DFT results

## half-Heusler MnPtSn [F-43m, No. 216]
r²SCAN+rVV10 results
computed bandgap: 0.00 eV

## KBrF4 [I4/mcm, No. 140]
hybrid DFT (HSE06) results
computed bandgap: 5.11 eV